Computed values

Compound	Symmetry	Functional	Formation energy [eV atom⁻¹]
orthorhombic Cd3Se2Te	Imm2, no. 44	MACE-MPA-0 (machine-learned potential)	-0.58